| compound | method | remark | energy difference between substitutional F and the most stable state of F there [eV] | excess energy of the F_Cu–V_Cu defect complex over the most favorable F state there [eV] | relative energy of interstitial F, referenced to the most stable F state there [eV] |
|---|---|---|---|---|---|
| F diffusion along the fcc Cu Σ3[1-10](111) STGB | PBEsol | the same calculation in r2SCAN missed its lab check | 0.00 | 0.60 | 0.92 |